Calculated properties

At the harmonic transition-state theory on r2SCAN+rVV10//rev-vdW-DF2 level, the dissociation of adsorbed CH3CH2I into adsorbed CH2CH2I and H on O-precovered Ru(0001) (9.8 O atoms per nm²) (cell cross-section 1.02 nm^2) (remark: the same calculation in rev-vdW-DF2 missed its lab check on clean surfaces' barriers; the barrier may be too high, as the path starts above the reactants' lowest state) shows a log10 of the forward rate constant in s⁻¹ (200 °C) of 0.8, a log10 of the forward rate constant in s⁻¹ (300 °C) of 2.8, a log10 of the forward rate constant in s⁻¹ (400 °C) of 4.1 and a log10 of the backward rate constant in s⁻¹ (300 °C, per site at unit coverages) of 8.6.
At the LC-ωPBE-D3(BJ)/SMD//B3LYP-D4 level, the reaction Si(OSiH3)(OH)2-OH + HF + HCl (aq, Si-O cleavage, SiO2 cluster model) (3 extra explicit H2O, [preassociated etchant] = 1 M, associative mechanism) (remark: this method missed its lab check) shows a Gibbs energy barrier at 25 °C (largest rise from the reactants or any minimum reached first) of 60.3 kJ/mol and a log10 of the Eyring rate per bond in s⁻¹ (25 °C, 1 mol/L of preassociated etchant) of 2.2.
At the HISS + transition-state theory with a kT/h prefactor level, a Si dangling bond (back-bonded to two Ge and one Si) near the HfO2/SiO2/Si0.75Ge0.25(001) interface with Si0.75Ge0.25 strained to Si (0.6 Å into the Si0.75Ge0.25 from interface 4, the lower (001) face of Si0.75Ge0.25 against SiO2, total charge -1, reaction: Si-H → bare Si + H in a nearby bond) (remark: one path at one site in one model; the bonds that change differ from those named; the same calculation in HSE06 missed its lab check) shows a log10 of the zero-point-corrected reverse rate per second (at 125 °C) of 6.7 and a log10 of the zero-point-corrected reverse rate per second (at 400 °C) of 9.4.
According to transition-state theory on HSE06-D3(BJ)//r2SCAN+rVV10, the etch step (*O)SiF3 + Cl(g) → *O• + SiClF3(g) (Cl• breaking the last Si-O back bond, from the Si side; once the site has reacted with 2 HF) on amorphous SiO2 film surface carrying 4.1 fluorine atoms per nm² (bonded neighbors of one Si in the initial state: F (1.56 Å), F (1.57 Å), F (1.57 Å), O (1.60 Å), lateral cell area 1.45 nm²) (remark: this method missed its lab check on barriers; one patch of a glass that a learned potential made; one site of one small amorphous model; semilocal DFT tends to lower or remove radicals' barriers; the products lie above the transition state; the surface is metastable, as it has a lower form) has a log10 of the rate constant of crossing the barrier in s⁻¹ (from the adsorbed state, 25 °C) of -13.2 and a log10 of the rate constant of crossing the barrier in s⁻¹ (from the adsorbed state, 250 °C) of -2.3.
According to rev-vdW-DF2, the reaction SiF3I* → SiF2I* + F* on Si-terminated HfSi(210) (axes b < c < a) (remark: not checked against measurements) has a reaction energy (each species adsorbed separately) of -1.49 eV.
According to optB88-vdW//rev-vdW-DF2, (CH3)3CNH2 adsorbed on a (111) iridium surface already carrying 1.9 ethylcyclopentadienyl ligands per square nanometer (cell cross-section 1.61 nm^2) (remark: the same calculation in rev-vdW-DF2 missed its lab check on clean surfaces) has an adsorption energy (negative if bound) of -1.47 eV.
According to rev-vdW-DF2, the band of the antisymmetric C-H stretch of CH3 bonded to Si (6 modes per cell) at the reacting site after the step SiMe3(NMe2) → SiMe3* + NMe2* on clean GaAs(110) slab (supercell cross-section 1.4 nm²) (remark: the product may have lower forms) has a mean length of the stretching bonds of 1.103 Å.
At the HSE06 hybrid DFT level, Mn on C's site in C (Fd-3m) (charge 0, spin 1/2, about D2d symmetry, nucleus: C with 4 C at 1.54 Å, 3.57 Å from the atom with the most spin, mean of 2 alike) shows a principal ¹³C hyperfine value (smallest in size) of -0.18 MHz, a principal ¹³C hyperfine value (middle in size) of -0.23 MHz, a principal ¹³C hyperfine value (largest in size) of 1.37 MHz and a core-polarization part of the isotropic ¹³C hyperfine coupling of -0.03 MHz.
According to r2SCAN with HSE06 band edges, a Nb-for-C substitution in Si2CN4 (silicon carbodiimide nitride) (Aea2) (remark: a charge may not be stable; this method missed its lab check on levels) has a zero phonon line (hole capture at charge 0) of 3.23 eV, a relaxation energy (hole capture at charge 0) of 1.71 eV, a mean phonon energy (hole capture at charge 0) of 84 meV, a lower bound on the Huang Rhys factor (hole capture at charge 0) of 20.2, a classical barrier to nonradiative capture (hole capture at charge 0) of 0.34 eV and an emission width at 300 K (hole capture at charge 0) of 0.93 eV.
At the HSE06 on r2SCAN+rVV10 geometries level, layered hexagonal (held flat) AlN with Ca on 6.25% of the cation sites and compensating vacancies on 2.08% of the N sites (stress-free, one quasi-random Al45Ca3N47 cell) (remark: not checked against measurements) shows an energy relative to the wurtzite phase of 179.7 meV per formula unit.
According to binary-encounter-Bethe (BEB) theory on G0W0 levels//ωB97X-D3(BJ), gaseous Co(allyl)(CO) (name: (allyl)(carbonyl)cobalt) (remark: not checked against measurements) has an electron-impact ionization rate coefficient (Maxwellian electrons, kT = 2 eV) of 7.9e-16 m³/s, an electron-impact ionization rate coefficient (Maxwellian electrons, kT = 3 eV) of 4.5e-15 m³/s, an electron-impact ionization rate coefficient (Maxwellian electrons, kT = 5 eV) of 2.3e-14 m³/s and an electron-impact ionization rate coefficient (Maxwellian electrons, kT = 10 eV) of 1.1e-13 m³/s.
At the r2SCAN meta-GGA level, a Ga atom (bonded to 4 O; 3.79 Å from the defect) at an O vacancy (charge +2; the missing O was bonded to 2 Ga and 1 Zn; nearest metals Ga at 1.8 Å, Zn at 1.9 Å, Ga at 2.7 Å, In at 3.1 Å and Zn at 3.1 Å) in non-crystalline In–Ga–Zn oxide with [In]:[Ga]:[Zn] = 1:3:6 (remark: not checked against measurements; a learned potential made the glass; without the cell's charged background, about 0.2 eV higher per unit of positive charge; with the core hole its sign may differ) shows an initial-state Ga 1s binding-energy shift (relative to its element's mean in the defect-free film) of 0.09 eV and an initial-state Ga 1s binding-energy shift (relative to the same atom without the defect) of -0.17 eV.
According to rev-vdW-DF2, AlH3(N(CH3)3)* on Al-precovered Rh(111) (11.9 Al/nm²) (cell cross-section 1.01 nm^2) (remark: the search may have missed a lower arrangement of the layer) has a shortest bond from adsorbate Al to surface Rh of 2.45 Å, a shortest bond from adsorbate Al to surface Al of 2.81 Å, a shortest bond from adsorbate H to surface Al of 1.68 Å, a Al-N bond length within the adsorbate of 2.13 Å, a C-N bond length within the adsorbate of 1.49 Å and a longest Al-H bond length within the adsorbate of 1.93 Å.
At the HSE06 hybrid DFT level, the Cl-decorated V_O near the interface of HfO2/SiO2/Si(001) (0.1 Å from the upper (001) face of Si, interface 1, into amorphous SiO2) (remark: one site in one model; shallow levels aren't counted; the passivant doesn't stay bonded at the defect; its depth differs with its charge) shows a stable charge across the gap of Si of -1 e.
At the RPBE at r2SCAN's lattice level, P on Si's site next to P on Si's site in Si2N2O (Cmc21) (charge -2, C1 symmetry) shows a bond length P-N (the shortest at the defect) of 1.545 Å.
According to binary-encounter-Bethe (BEB) theory on G0W0 levels//ωB97X-D3(BJ), gaseous SnCl2(AsH3) (name: (arsine)dichlorotin) (remark: not checked against measurements) has a total electron-impact ionization cross section at 10 eV of 0.157 Å², a total electron-impact ionization cross section at 12 eV of 1.14 Å², a total electron-impact ionization cross section at 15 eV of 3.92 Å², a total electron-impact ionization cross section at 20 eV of 8.40 Å², a total electron-impact ionization cross section at 30 eV of 13.7 Å² and a total electron-impact ionization cross section at 50 eV of 17.0 Å².